Calculated properties

In3AlSb4 (space group No. 25) | DFT-PBE | mass per unit volume: 5.121 g/cm³ | avg. NN distance rNN: 2.786 Å | unit cell dimension a: 4.615 Å | cell length b: 9.236 Å | cell length c: 6.531 Å | avg. distance from Sb to its 4 NNs: 2.829 Å
Ga2AlAs2N (space group Pm) | DFT-PBEsol | mass per unit volume: 5.071 g/cm³ | avg. NN distance rNN: 2.159 Å | unit cell dimension a: 6.424 Å | cell length b: 3.705 Å | cell length c: 9.087 Å | β angle of the conventional unit cell: 90.53 deg
Y2Al3InN6 (space group C2/m) | DFT-r2SCAN | mass per unit volume: 5.720 g/cm³ | avg. NN distance rNN: 2.151 Å | unit cell dimension a: 16.25 Å | cell length b: 3.167 Å | cell length c: 5.461 Å | β angle of the conventional unit cell: 109.0 deg
Ir4Ni2Pd2Ge3Si5 (space group No. 6) | DFT-PBEsol | mass per unit volume: 10.69 g/cm³ | avg. NN distance rNN: 2.398 Å | unit cell dimension a: 6.046 Å | cell length b: 3.419 Å | cell length c: 10.95 Å | β angle of the conventional unit cell: 90.36 deg
In2AlGaS6 (space group No. 146) | DFT-PBEsol | mass per unit volume: 4.404 g/cm³ | avg. NN distance rNN: 2.418 Å | unit cell dimension a: 6.328 Å | cell length c: 16.92 Å | avg. distance from Ga to its 6 NNs: 2.488 Å | avg. distance from Al to its 6 NNs: 2.435 Å
caesium hydrogen selenate (space group No. 14) | DFT-PBEsol | mass per unit volume: 3.756 g/cm³ | avg. NN distance rNN: 1.639 Å | unit cell dimension a: 8.334 Å | cell length b: 6.047 Å | cell length c: 11.31 Å | β angle of the conventional unit cell: 120.8 deg
NaLi3Nb4O12 (space group No. 5) | DFT-r2SCAN | mass per unit volume: 4.163 g/cm³ | avg. NN distance rNN: 1.936 Å | unit cell dimension a: 5.303 Å | cell length b: 9.138 Å | cell length c: 10.09 Å | β angle of the conventional unit cell: 97.58 deg
Al2SbAs (space group No. 115) | DFT-PBE | mass per unit volume: 3.886 g/cm³ | avg. NN distance rNN: 2.560 Å | avg. distance from Sb to its 4 NNs: 2.658 Å | avg. distance from As to its 4 NNs: 2.527 Å
Sr2ZnTeO6 (space group No. 225) | DFT-PBEsol | mass per unit volume: 6.186 g/cm³ | avg. NN distance rNN: 2.107 Å | unit cell dimension a: 7.929 Å | avg. distance from Sr to its 12 NNs: 2.804 Å
Ba4HfZrSn2O12 (space group No. 139) | DFT-PBE | mass per unit volume: 6.981 g/cm³ | avg. NN distance rNN: 2.266 Å | unit cell dimension a: 5.960 Å | cell length c: 16.72 Å | avg. distance from Zr to its 6 NNs: 2.114 Å | avg. distance from Hf to its 6 NNs: 2.095 Å
Mg6AlSn (space group P-6m2) | DFT-PBE | mass per unit volume: 2.761 g/cm³ | avg. NN distance rNN: 3.100 Å | unit cell dimension a: 6.266 Å | cell length c: 5.156 Å | avg. distance from Sn to its 12 NNs: 3.145 Å | avg. distance from Al to its 12 NNs: 3.131 Å
Sn3SiO8 (space group No. 10) | DFT-PBE | mass per unit volume: 6.227 g/cm³ | avg. NN distance rNN: 1.957 Å | unit cell dimension a: 4.653 Å | cell length b: 3.123 Å | cell length c: 9.401 Å | β angle of the conventional unit cell: 91.13 deg